Computed values

vitreous Hf2Si2O5N2, reaction Hf-N + H2O → Hf-OH + H-N of one molecule with one Hf-N bond, at one 2.08 Å bond picked for a low transition state and for a low product, with the attacked Hf bonded to 3 N and 2 O, and the leaving N to 1 Si and 2 Hf at angles of 97° and 117° to the bond, with the molecule beside it, before it reacts / r²SCAN+rVV10 (remark: a learned potential made the glass; other bonds change too) / Bader charge on the attacked Hf atom: 2.45 e / leaving N Bader charge: -1.97 e / net Bader charge on the reacting molecule's O: -1.35 e / Bader charge q(H) of the transferred atom: 0.62 e
vitreous HfO2, reaction Hf-O + H2 → Hf-H + H-O of one molecule with one Hf-O bond, at one 2.17 Å bond picked as typical, with the attacked Hf bonded to 7 O, and the leaving O to 4 Hf at angles of 101°, 106° and 130° to the bond, in the product / r²SCAN+rVV10 (remark: a learned potential made the glass; other bonds change too; the attacked bond doesn't fully break) / Bader charge on the attacked Hf atom: 2.57 e / leaving O Bader charge: -1.32 e / net atomic charge of the molecule's attacking H from Bader analysis: -0.52 e / Bader charge q(H) of the transferred atom: 0.64 e